Simulation summary

At the RPBE//rev-vdW-DF2 level, the reaction RhCp(CO)2* → Rh(CO)2* + (Cp)* on Rh(111) (remark: it probably has a faster way to split; DFT didn't follow the whole path) shows an activation barrier relative to the adsorbed reactant of 0.63 eV and a saddle-point energy with respect to the gaseous reactant of -0.79 eV.

According to ωB97M-V/SMD//B3LYP-D4, the second transition state in the aqueous cleavage of the Si-C bond of SiF3-CH3 (a cluster model of a low-k organosilicate) by HF2⁻ (no further explicit waters, etchant at 1 mol/L, associative path; at this point: Si-F forms, Si-C breaks and H transfer) has a WBI(Si–C_leaving) of 0.42, an IAO net charge q(Si) of the central atom of 2.01 e, an intrinsic atomic orbital (IAO) charge of the departing carbon of -0.91 e and a Wiberg bond index of the forming Si–F bond of 0.17.

According to PBE0-D3(BJ), the gas-phase reaction AlH2Et → AlHEt + H (remark: not checked against measurements) has a bond dissociation enthalpy at 298 K of 332.6 kJ mol⁻¹ and a ΔS(298 K, 1 bar) for the reaction of 113 J/(mol K).

At the r2SCAN level, wurtzite AlN with Sc on 16.7% of the cation sites ((0001) film at 0% biaxial strain, one quasi-random Al40Sc8N48 cell) (remark: the same calculation in r2SCAN+rVV10 missed its lab check) shows an electromechanical coupling coefficient k_t² of 11.8 %.

According to r2SCAN+rVV10//rev-vdW-DF2, the reaction TiI2* → TiI* + I* on Si-terminated C49-TiSi2(021) (axes a < c < b) (remark: the same calculation in rev-vdW-DF2 missed its lab check) has an activation barrier relative to the adsorbed reactant of 0.45 eV.

According to r2SCAN+rVV10//rev-vdW-DF2, the reaction Si2H6* → 2 SiH3* on Mo(110) precovered with 7.1 F per nm² (1.12 nm² cell) (remark: the same calculation in rev-vdW-DF2 missed its lab check on clean surfaces' barriers; the layer rearranges into a higher form than its reference, and a lower one may exist; further bonds break past the saddle) has a saddle-point energy with respect to the gaseous reactant of -2.71 eV.

According to HSE06, B in an interstitial position in zinc-blende SiGe (No. 216) (ordered-alloy cell, spin magnetization 1 μB with defect charge 0 and 0 μB with defect charge -1, defect charge -1 taken in a metastable atomic arrangement) (remark: one charge is never the lowest (negative U); a lower electronic state was found; such values missed their lab check) has a spectral width of the emission at T = 0 K (h⁺ capture, initial q = -1) of 0.11 eV.

According to rev-vdW-DF2//r2SCAN+rVV10, CH₂ on α-quartz SiO₂(0001) with 9.7 geminal silanols per nm² (coverage 0.70 per nm², reacted: CH3O (with OH from the surface, on Si)) (remark: the same calculation in r2SCAN+rVV10 missed its lab check; other products may be lower) has an energy of reactive adsorption from the gas phase, negative for exothermic adsorption of -2.84 eV.

According to HSE06, Mg in an interstitial position in c-boron nitride has a r_min(Mg–B), charge state q = +2 of 1.80 Å, a r_min(Mg–N), charge state q = +1 of 1.77 Å and a r_min(Mg–N), charge state q = 0 of 1.76 Å.

At the HSE06 + Boltzmann transport with a constant relaxation time level, Cu₂TlS₂ (No. 139) (after r2SCAN structural relaxation) (remark: the same calculation in r2SCAN missed its lab check on Hall coefficients for a constant mean free path; so anisotropic that a polycrystal's value can lie far from the mean) shows an ordinary Hall coefficient for B ∥ a and ωcτ ≪ 1 at 295 K (RH < 0 for electrons) of 2.43 ×10⁻¹⁰ m³/C, a low-field ordinary Hall coeff. (295 K, B ∥ c, n-type negative) of 2.43 ×10⁻¹⁰ m³/C and an ordinary RH at 295 K (low-field limit, directional average, negative if electron-like) of 2.43 ×10⁻¹⁰ m³/C.

At the LAK on r2SCAN geometries level, an O atom (bonded to 1 In, 1 Ga and 1 Zn; 3.57 Å from the defect) at interstitial H (charge -1; as a hydroxyl; nearest metals Zn at 2.3 Å, Zn at 2.6 Å, In at 2.9 Å, In at 3.0 Å and In at 3.3 Å) in underdense amorphous InGaZnO₄ of density 5.24 g/cm³ (remark: such values missed their lab check; a learned potential made the glass; metals trap two of the electrons, and in HSE06 such forms are almost never as stable as charge +1) shows a ¹⁷O quadrupole coupling constant (C_Q) of 4.85 MHz.

According to RPBE//rev-vdW-DF2, a (331)-oriented nickel disilicide surface (No. 225) (outer planes as cut: Ni/Si/Si/Ni at depths of 0.0/0.3/0.9/1.2 Å) (remark: not checked against measurements) has a surface energy (at mid-range chemical potentials) of 1.2 J/m².